Calculated properties

Task: estimate the RPBE result for the (122) surface of orthorhombic Mo3Mn3B4 (Amm2) (remark: on the MoB side of (122), next to Mn and Mo, at a higher saddle than the lowest, with the bond at 1.27 Å).
Answer: ETS for N2 dissociation in RPBE 0.69 eV

Q: What does RPBE give for the (001) surface of tetragonal La6Fe9Al5 (I4/mcm) (remark: on (001), next to Al and La, at a higher saddle than the lowest, with the bond at 1.31 Å)?
A: The ETS for N2 dissociation in RPBE is -0.543 eV.